Crystal & Space group & Functional & Remark & Atomic volume [Å^3/atom] \\
\hline
tetragonal Ga$_2$In$_3$P$_4$As & I$\bar{4}$m2 & HSE & - & 24.0 \\
AgLiIn2Te4 & Fmm2 & GGA-PBEsol & - & 32.4 \\
cubic UAgCu$_4$ intermetallic & F$\bar{4}$3m & r²SCAN & not the ground state; doubtful & 15.1 \\
cubic lanthanum lead boride (La$_3$PbB) & Pm$\bar{3}$m & PET-OMat-S (machine-learned potential) & - & 30.6 \\